First-principles data

With ωB97X-D3(BJ), we obtain for the vapor-phase conversion of RhH(CO)3 into RhH2(SiCl3)(CO)3 via SiHCl3 oxidative addition a Rh partial charge in the first reactant (Hirshfeld scheme) of 0.07 e, a d(Si–H) of the reacting bond in the second reactant of 1.47 Å, a Si–H Mayer bond order in the second reactant (reacting bond) of 0.94 and a charge on the silicon centre in the second reactant by Hirshfeld partitioning of 0.35 e.

With DFT-PBEsol, we obtain for the band of the O-H stretch of OH bonded to Hf (the 3rd highest in wavenumber of 3 such; one mode per cell) at the reacting site before the step Hf-O-H* + SiH(NMe2)3 → Hf-O-SiH(NMe2)2* + HNMe2 (earlier: HfCl4 binds at O-H and loses Cl as HCl, then H2O replaces the grafted group's Cl with OH, releasing HCl (three times)) on α-cristobalite SiO2(101) with 4.9 single silanols per nm² (1.6 nm² cell) (remark: such values missed their lab check in r2SCAN+rVV10) a harmonic wavenumber of 3709 cm^-1.

With rev-vdW-DF2, we obtain for CH3-precovered (6.5 nm⁻²), Si-terminated NbSi2(10-12) with adsorbed NbCl5 (simulation cell of 1.53 nm² in the surface plane) (remark: this method missed its lab check on clean surfaces; the surface itself rearranges; includes a transfer of charge that depends on the cell, and is probably overstated; it may split as it lands; may include a further rebuilding of the surface; the clean surface was searched harder than the layer; it binds differently on the clean surface) a ΔE_ads relative to the clean surface (positive = weaker adsorption) of 1.63 eV.

Calculations on a Sn atom (in C8H26N4Sn; bonded to 4 N, and to Ge of the surface) of reacted Sn(NMe2)4 (turned into C8H26N4Sn (with H2 from the slab, on Ge)) on Si0.5Ge0.5(100) passivated with OH on the Si end and H on the Ge end of every dimer, switching sides from one dimer to the next in the row (surface coverage 0.82 nm⁻²) with PBEsol ΔSCF on r²SCAN+rVV10 geometries (remark: not checked against measurements; one random arrangement of the alloy; other products may be lower) yield a ΔBE of Sn 3d5/2 vs. 4-fold N-coordinated Sn in gas-phase Sn(N(CH3)2)4 of -0.88 eV.

Calculations on the vapor-phase conversion of Ni(CO)3 into NiHF(CO)3 via HF oxidative addition with ωB97X-D3(BJ) (remark: the path may end in a higher isomer of the product) yield a partial charge on the product's nickel atom (Hirshfeld scheme) of 0.04 e.

Calculations on zinc blende ZnO with S on 4.17% of the anion sites (stress-free, Zn48O46S2 cell) with DFT-r2SCAN (remark: not checked against measurements) yield a lattice constant a of 4.585 Å.

Calculations on gaseous SnO(OH)2 (name: dihydroxooxotin) with binary-encounter-Bethe (BEB) theory on G0W0 levels//ωB97X-D3(BJ) (remark: not checked against measurements) yield a total electron ionization cross section at 100 eV of 9.26 Å², a total electron ionization cross section at 200 eV of 7.70 Å², a total electron ionization cross section at 500 eV of 4.70 Å² and a total electron ionization cross section at 1000 eV of 2.89 Å².

With ωB97M-V//ωB97X-D3(BJ), we obtain for the gas-phase dissociative electron attachment e⁻ + CrO2(OH)(OtBu) → CrO2(OH) + OtBu⁻ (remark: not checked against measurements; the double hybrid and the other functionals disagree) a thermochemical threshold at 0 K of 1.14 eV.

Calculations on one impact of a neutral 35 eV Ar atom on molybdenum (110) with 0.5 monolayer of adsorbed oxygen in threefold hollow sites, forming a (2×1) superstructure (normal incidence, aimed 0.1 Å from the highest Mo atom, on a line passing 1.77 Å from O 1.1 Å above the top and 1.78 Å from O 1.1 Å above the top, slab at 0 K, depth measured below the host's highest atom, negative above it) with r²SCAN molecular dynamics (remark: one trajectory, not a mean) yield a net potential-energy increase ΔEp after 33.9 fs of 6.10 eV, a net potential-energy increase ΔEp after 43.3 fs of 9.17 eV, a net potential-energy increase ΔEp after 52.4 fs of 12.45 eV, a net potential-energy increase ΔEp after 61.5 fs of 11.26 eV, a net potential-energy increase ΔEp after 79.6 fs of 14.67 eV and a net potential-energy increase ΔEp after 88.6 fs of 15.06 eV.

Calculations on the gas-phase dissociation Zr(vinyl)(NMe2)3⁺ (rearranged) → Zr(NMe2)3⁺ + C2H3 with ωB97M-V//ωB97X-D3(BJ) (remark: not checked against measurements) yield an energy of dissociation at 0 K of 1.82 eV.

Calculations on ZnO in the flat-layer P6_3/mmc-type hexagonal structure (planarity imposed), 8.33% of cation sites occupied by Ca (film constrained in plane to the (0001) net of the wurtzite phase, equibiaxial strain -2%, alloy modeled by one Zn44Ca4O48 SQS) with r²SCAN+rVV10 yield an average AIM (Bader) charge of Zn of 1.27 e, an average AIM (Bader) charge of Ca of 1.54 e and an average AIM (Bader) charge of O of -1.29 e.

With HSE06 (partly with r²SCAN force constants) + T-matrix and Boltzmann transport, we obtain for a substitutional Mn impurity at the Ga site (Mn_{Ga}) in GaInZnO4 (space group R3m) (1 × 10²⁰ neutral defects per cm³, each with 4 unpaired electrons, ordered configuration, averaged over crystal directions) (remark: the same calculation in r2SCAN missed its lab check; leaves out scattering by the defect's spin or reorientation; the real, disordered material conducts heat much less well) a lattice thermal conductivity κL at room temperature in the mass-only approximation for defect scattering of 24.5 W/mK and a lattice thermal conductivity at room temperature with defect scattering from force-constant changes only of 23.8 W/mK.